DFT results

Task: estimate the r²SCAN+rVV10 result for RuCp2 adsorbed on bare bixbyite In2O3(111) (0.56 intact molecules per nm²).
Answer: minimum nonbonded C(ads)···In(surf) distance 2.89 angstrom, largest adsorption-induced change in Ru-C bond length -0.011 angstrom and largest Δd(C-C) on adsorption 0.011 angstrom